Pm-3m NiAl(110) on Pnma BaI2(001) / r2SCAN+rVV10 / shortest interatomic distance across the interface: 2.67 angstrom / interface dipole potential: 1.15 eV
Si(001)/PtSi(001) heterointerface with Ge atoms occupying Si sites, 0.84×10¹⁴ per cm² / DFT (r2SCAN) (remark: an idealized interface; this method failed its lab check) / energy change on moving the impurity from the main interface site to a substitutional site in the silicon interior: 0.12 eV / energy at the substitutional site in the seventh Si atomic layer relative to the main interface site: 0.12 eV / solute energy relative to the main interface site (Si site, third atomic layer on the Si side): 0.07 eV / substitutional impurity energy in the second atomic plane of silicon, referenced to the principal interface site: 0.02 eV / relative energy when substituting for Si in the first Si atomic layer (main interface site = 0): 0.00 eV / dopant energy on the Si sublattice deep inside PtSi, relative to the primary interface site: 0.58 eV
V3Pd/BP(110) metal-semiconductor junction / r2SCAN with HSE06 band edges (remark: this method failed its lab check) / n-type Schottky barrier: 1.20 eV / p-type Schottky barrier: 0.75 eV
cubic Rb2Se(111) on top of orthorhombic LaFeO3(110) / r2SCAN+rVV10 / interface separation energy: 0.75 J m-2 / shortest interatomic distance across the interface: 2.82 angstrom / interface dipole potential: 0.16 eV
orthorhombic ZrGeTe4(010) covered by cubic GaAs(110) / r2SCAN+rVV10 with HSE06 band edges / VBO (GaAs relative to ZrGeTe4): 0.08 eV / CBO (GaAs relative to ZrGeTe4): 0.75 eV
TaMoN/SiGe(100) metal-semiconductor junction / DFT (r2SCAN) / interface energy: 0.88 J m-2
Fm-3m MgO(100) on Fm-3m PbSe(100) / r2SCAN+rVV10 with HSE06 band edges / VBO (MgO relative to PbSe): -1.87 eV
film of amorphous Ti0.6Pr0.4O1.8 on GaN / dielectric-dependent PBE0 (remark: a learned potential made the glass; 4f levels left out) / calculated insulator bandgap E_g: 5.141 eV
Rh/BP(110) metal-semiconductor junction / DFT (r2SCAN) / interface energy: -0.12 J m-2
Pbam Bi2Al4O9(001) on I41/amd BaCu2O2(001) / r2SCAN+rVV10 / interface separation energy: 1.33 J m-2 / shortest interatomic distance across the interface: 1.90 angstrom / interface dipole potential: -0.41 eV
amorphous SiO2/largely crystalline HfO2 with a mixed oxide layer of 75% Lu and 25% Rb / DFT (r2SCAN) (remark: a learned potential made the glass) / ΔV_th: -0.663 V / added stack thickness Δt: 2.591 angstrom / ΔE per cation vs. crystalline oxide: -0.439 eV
cubic CdS(100) covered by tetragonal MgSiAs2(001), coincidence cell 2 / r2SCAN+rVV10 (remark: not checked against measurements) / VBO (MgSiAs2 relative to CdS): 0.79 eV / CBO (MgSiAs2 relative to CdS): 0.72 eV
cubic CoAl(110) on top of perovskite YScO3(001) / r2SCAN+rVV10 (remark: this method failed a lab check: work of separation) / interface separation energy: 1.83 J m-2
largely disordered MgRe on amorphous ZrO2 with 2 O/nm² between them / DFT (r2SCAN) (remark: a learned potential made the glass) / vacuum work function of the separated metal slab: 3.924 eV / unrelaxed work of separation: 4.449 J m-2
orthorhombic ScAlN2(110) on top of fcc Cu(110) / r2SCAN+rVV10 (remark: an idealized interface; this method failed its lab check) / reciprocal of the frozen-ion interface capacitance per unit area: -0.2 m²/F / frozen-ion interfacial contribution to the equivalent oxide thickness: -0.1 angstrom
monolayer MoS2 on Sb(0001) / r2SCAN+rVV10 / unrelaxed work of separation W_sep: 0.267 J m-2 / interlayer distance: 3.394 angstrom / WF of the contact: 4.228 eV / shift of the vacuum level caused by the 2D overlayer: 0.203 eV
Ta2Co on 6H-SiC(0001) / r2SCAN with HSE06 band edges (remark: this method failed its lab check) / n-type Schottky barrier: 0.45 eV / p-type Schottky barrier: 2.46 eV
tetragonal ZnGa2Se4(100) on top of tetragonal ZnP2(001) / r2SCAN+rVV10 / interface separation energy: 0.37 J m-2 / shortest interatomic distance across the interface: 2.35 angstrom / interface dipole potential: 0.58 eV
cubic Sc2O3(100) covered by α-CdP2(010) / r2SCAN+rVV10 with HSE06 band edges / VBO (CdP2 relative to Sc2O3): 3.12 eV / CBO (CdP2 relative to Sc2O3): -0.45 eV
P63mc AlN(10-10) on Fm-3m GeTe(100) / r2SCAN+rVV10 with HSE06 band edges / VBO (AlN relative to GeTe): -3.14 eV / CBO (AlN relative to GeTe): 2.23 eV
substitutional B on the Si site at the IrSi(001)/Si(111) interface, 1.3×10¹⁴ per cm² / DFT (r2SCAN) (remark: another sort of site lies lower; the contact is strongly strained; an idealized interface; this method failed its lab check) / energy change on moving the impurity from the main interface site to a substitutional site in the silicon interior: 0.51 eV / energy at the substitutional site in the sixth Si atomic layer relative to the main interface site: 0.46 eV / solute energy relative to the main interface site (Si site, third atomic layer on the Si side): 0.32 eV / substitutional impurity energy in the second atomic plane of silicon, referenced to the principal interface site: 0.17 eV / relative energy when substituting for Si in the first Si atomic layer (main interface site = 0): 0.00 eV / E(Ir site, 2nd IrSi atomic layer) − E(main interface site): 0.05 eV
CoSi2/AlGaN2(10-10) metal-semiconductor junction / r2SCAN with HSE06 band edges (remark: this method failed its lab check) / n-type Schottky barrier: 1.36 eV / p-type Schottky barrier: 2.82 eV
ML MoS2/PdTe2 / r2SCAN+rVV10 with HSE06 band edges (remark: this method failed a lab check: a barrier's change between two contacts, against spectra) / n-type Schottky barrier: 0.659 eV / p-type Schottky barrier: 1.419 eV
ScNiGa2/AlGaN2(10-10) metal-semiconductor junction / r2SCAN with HSE06 band edges (remark: this method failed its lab check) / n-type Schottky barrier: 2.68 eV / p-type Schottky barrier: 1.51 eV